DFT results

According to MACE-MPA-0 (machine-learned potential), trigonal TaNb₂VC₂ (P3m1) has a lowest optical phonon at the zone centre (negative if imaginary) of 62.97 cm⁻¹.
According to rVV10, triclinic NiV₂F₁₂ (P-1) has a lowest optical phonon at the zone centre (negative if imaginary) of 81.83 cm⁻¹.
At the MACE-MPA-0+D3(BJ) (machine-learned potential) level, monoclinic NaAlP₂Se₆ (C2) shows a lowest optical phonon at the zone centre (negative if imaginary) of 66.63 cm⁻¹.
At the r²SCAN level, hexagonal Ti₂Cu₃Si (P6₃/mmc) shows a lowest optical phonon at the zone centre (negative if imaginary) of 119.3 cm⁻¹.
At the MACE-MPA-0 (machine-learned potential) level, monoclinic Mg₅VO₆ (C2/m) shows a lowest optical phonon at the zone centre (negative if imaginary) of 216.3 cm⁻¹.
At the SevenNet-l3i5 (machine-learned potential) level, trigonal Sc₃Pt₂ (P-3m1) shows a lowest optical phonon at the zone centre (negative if imaginary) of 51.20 cm⁻¹.
According to GGA-PBEsol, VAu (P21/m) has a lowest optical phonon at the zone centre (negative if imaginary) of 35.93 cm⁻¹.
At the GGA-PBEsol level, tetragonal Hg₃ZnSe₄ (I-42m) shows a lowest optical phonon at the zone centre (negative if imaginary) of 23.01 cm⁻¹.
According to Stillinger-Weber (force field), monoclinic CdZn₄S₂Te₃ (Cm) has a lowest optical phonon at the zone centre (negative if imaginary) of 72.66 cm⁻¹.
According to GGA-PBEsol, hexagonal MgZnIn (P-6m2) has a lowest optical phonon at the zone centre (negative if imaginary) of 40.57 cm⁻¹.
According to GGA-PBEsol, monoclinic AgCdGaTe₃ (Cm) has a lowest optical phonon at the zone centre (negative if imaginary) of 28.00 cm⁻¹.
According to GGA-PBEsol, Pt3AgGa2 (P4/mmm) has a lowest optical phonon at the zone centre (negative if imaginary) of 29.83 cm⁻¹.